Within DFT-PBEsol, the (11-20) surface of PdNiCu2 (space group R-3m) (6.5 Å film) is found to have an electron work function of 4.7 eV.

Within DFT-r2SCAN, the (100) surface of LaRuCoB2 (space group I-4m2) (5.6 Å film) is found to have an electron work function of 4.0 eV.

Within DFT-HSE06, monoclinic HfNi2Te3 (space group C2/m, #12) is found to have a density of states within about 0.4 eV of the Fermi energy of 0.526 states/eV per atom.

monoclinic ordered Hg0.5Zn0.5S0.5Te0.5 (space group Cm, #8) was studied in PET-MAD-S 1.6+D3(BJ) (machine-learned potential), where its bulk modulus equals 53 GPa.